Calculated properties

formula  space group  system  theory  remark  result
ordered Pt2Ge0.5Si0.5  P4/mmm  -  LDA  -  density of electronic states g(E) within roughly 0.4 eV on either side of the Fermi level 0.271 states/eV per atom
CrNb4N5  I4/m  (001) facet, film thickness 8.6 Å  GGA-PBEsol  -  work function 3.30 eV
HfS2Br2  C2/m  isolated sheet, 1-layer  r2SCAN+D3(BJ)  -  formation energy -1.44 eV per atom
Al16Rh7Ti6  Fm-3m  Ni dopant on a Rh site (NiRh) (site 1 of 2), on 1 of 7 sublattice sites  r²SCAN  -  a 12.00 Å; mean dopant-site bond length (CN = 8) 2.453 Å; change in cell volume per atom -1.045 %
PbCa2Br6  P-31m  -  SevenNet-l3i5+D3(BJ) (machine-learned potential)  -  formation energy -1.88 eV per atom
Cd2SSe  Cm  neutral Li interstitial, 32-atom cell, from the pure elements  r2SCAN+SOC  doubtful: it includes the strain energy of another functional's geometry  defect formation energy -0.05 eV
ordered Na0.75Li0.25HSe  P2  -  r²SCAN  -  electron effective mass 0.39 m_0
Y2SSeH2  P-3m1  (11-20) facet, film thickness 3.8 Å  WC  -  valence band maximum below the vacuum level 5.68 eV